compound; symmetry; system; theory; remark; result
InGa2AlAs4; P-42m; Pb substituting for In, 1 in 4; revTPSS; doubtful: it includes the strain energy of another functional's geometry; substitutional energy 1.53 eV
Ca3InO; P6_3/mmc; (11-20) slab, 13.7 Å film; LDA; -; work function Φ 2.31 eV